First-principles data

hexagonal Ni6AsP2 (P-6); r2SCAN (remark: doubtful: it includes the strain energy of another functional's geometry); mixing energy relative to Ni2P and Ni2As in the P-62m structure -15.17 meV atom⁻¹